With rev-vdW-DF2, we obtain for the surface reaction SiCl₂I(ads) → SiCl₂(ads) + I(ads) on ScSi(010) with mixed Sc/Si termination (c < a < b) (remark: further bonds break past the saddle) a Si-I distance in the transition state (breaking bond) of 3.38 Å, a magnitude of the transition state's imaginary frequency (rigid slab) of 36 cm-1, a net Bader charge on the adsorbate in the transition state of -1.22 e and a zero-point correction to the forward barrier of 0.00 eV.